Calculated properties

a-SiO2 surface at a coverage of 4.1 OH/nm², band of the bend of OH bonded to Hf and Si (the lower in wavenumber of 2 such; one mode per cell) at the reacting site after the step (O)2HfCl2* + H2O → (O)2HfCl(OH)* + HCl (earlier: HfCl4 binds at O-H and loses Cl as HCl, then the grafted group loses Cl as HCl to another O-H), 1.5 nm² supercell
functional: HSE06-D3(BJ)
remark: such values missed their lab check in r2SCAN+rVV10; one small patch, and a learned potential made the glass; the product may have lower forms; less sure, as it couples to atoms that were held
harmonic wavenumber: 507 cm-1